aniline adsorbed on clean Ni(100), associative (non-dissociative) adsorption at 1.04 nm⁻² | vdW-DF2 | shortest bond length between an C atom of the adsorbate and an Ni atom of the surface 2.10 Å